ordered Sc$_{0.5}$In$_{0.5}$N (No. 166); PBEsol; electron effective mass 0.69 m_e
Heusler TiCo$_{2}$Sn (No. 225), palladium dopant on a cobalt site (Pd$_{\mathrm{Co}}$), site fraction 1/16; PBEsol; substitution energy 0.10 eV
RbSrCO$_{3}$F (No. 187), (11$\bar{2}$0) slab, 7.9 Å slab; r²SCAN+D3(BJ); ionization potential 5.50 eV
antifluorite dirhodium phosphide; PBEsol; lattice constant a 5.483 Å [lab value: a = 5.516 Å]
indium(I) iodide (No. 63), tellurium dopant on an iodine site (Te$_{\mathrm{I}}$), site fraction 1/12; LDA; substitution energy 1.42 eV
In3As2Sb (I-4m2), (100) surface, 8.8 Å film; PBEsol; surface energy 0.49 J/m2
famatinite-type Cu$_{3}$AsSe$_{4}$, magnesium dopant on a copper site (Mg$_{\mathrm{Cu}}$) (site 1 of 2), site fraction 1/12; PBEsol; substitution energy -1.49 eV
Sn$_{2}$GeSiO$_{8}$ (No. 35), neutral interstitial lithium atom (Li$_{\mathrm{i}}$), cell size N$_{atoms}$ = 24; PBEsol; largest shift of a host atom 0.153 Å
Sn (Fm-3m), (111) surface, 10.9 Å film; PBE; work function 4.14 eV [lab value: Sn (β, I41/amd): work function 4.39 eV (photoelectric threshold)]
Co$_{2}$AgCu (No. 8), (010) slab, 7.7 Å slab; vdW-DF-cx (remark: doubtful: it includes the strain energy of another functional's geometry); surface energy 2.17 J/m2
Ti$_{8}$CN$_{3}$ (No. 65); PBEsol; formation energy -1.30 eV/atom
BiSbS$_{3}$ (No. 160); LDA; volume 23.9 Å³/atom
ε-molybdenum trioxide, free-standing 2D crystal, 2 monolayers; optB88-vdW; electron affinity 6.99 eV [lab value: MoO3 (Pnma): electron affinity 6.4 eV]
HfTiSi4 (Amm2), (010) surface, 5.4 Å film; PBEsol; work function 4.55 eV
BaZnF4 (Cmc21), (010) surface, 21.8 Å film; r2SCAN; electron affinity 2.15 eV
vacancy-ordered double perovskite Cs2WCl6 (Fm-3m), (110) surface, 14.3 Å film; r2SCAN; mean distance to the nearest neighbour 2.647 Å; distance between the film's outermost nuclei 14.16 Å; shortest distance between two atoms 2.356 Å
zirconium trichloride (No. 193), hafnium dopant on a zirconium site (Hf$_{\mathrm{Zr}}$), 25% Hf-doped, under +1.6% (0001) epitaxial strain; rev-vdW-DF2; lattice constant a 6.468 Å; lattice constant c 5.990 Å; mean distance from the doped site to its 6 nearest neighbours 2.510 Å; change in volume per atom -0.520 %
Bi$_{2}$Sb$_{2}$STe$_{5}$ (No. 6), free-standing 2D crystal, 3 monolayers; HSE06@PBE (remark: doubtful); ionization potential 5.32 eV
In2Ga4AsSb5 (Pm); r2SCAN (remark: doubtful); density of states within about 0.4 eV of the Fermi level 0.045 states/eV per atom
HfCl4 (P-1), neutral Hf vacancy, 30-atom cell; HSE06@PBE (remark: doubtful); calculated widest gap near the Fermi level 2.496 eV
Cr$_{2}$TaNbO$_{8}$ (No. 44); PBEsol; formation energy -2.48 eV/atom
thenardite (sodium sulfate), (010) slab, 11.9 Å slab; LDA; surface energy 0.54 J/m2
trigonal K$_{3}$NaCr$_{2}$O$_{8}$, neutral vacant oxygen site (Va$_{\mathrm{O}}$) (site 2 of 2), cell size N$_{atoms}$ = 28; PBE+U; net spin moment of the cell 2 μB; largest spin moment on one atom 2.000 μB
PtSeTe (No. 156), free-standing 2D crystal, number of layers: 1; PBE (remark: doubtful); ionization potential 5.54 eV
SrSnO$_{2}$ (No. 11); PET-OMAD-S (machine-learned potential); volume 20.1 Å³/atom
ferroelectric lithium niobate (No. 161), neutral native oxygen interstitial (O$_{\mathrm{i}}$), vs. pure elements, 40 atoms/cell; PBEsol; formation energy 1.48 eV
ordered Sn$_{0.25}$Si$_{0.25}$Ge$_{0.5}$ (No. 160), (11$\bar{2}$0) slab, slab thickness 8.2 Å, H-passivated; PBEsol; surface energy relative to the bulk and H2 molecules 0.234 J/m²
tetratin triphosphide (No. 166), arsenic dopant on a phosphorus site (As$_{\mathrm{P}}$) (site 1 of 2), site fraction 1/12; SCAN (remark: doubtful); density of states within about 0.4 eV of the Fermi level 0.293 states/eV per atom
HfTaNbC$_{3}$ (No. 156); MACE-MPA-0 (machine-learned potential); formation energy -0.77 eV/atom
Li$_{2}$RuSb$_{2}$ (No. 63), (010) slab, 21.0 Å slab; LDA; work function 3.89 eV
V$_{2}$MnFe (No. 123), neutral vacant manganese site (Va$_{\mathrm{Mn}}$), cell size N$_{atoms}$ = 32; PBEsol; mean outward shift of the defect site's first shell of neighbours -0.073 Å; largest shift of a host atom 0.073 Å
ordered PbSi$_{0.25}$Ge$_{1.75}$ (No. 156); PET-OMat-S (machine-learned potential); formation energy 0.24 eV/atom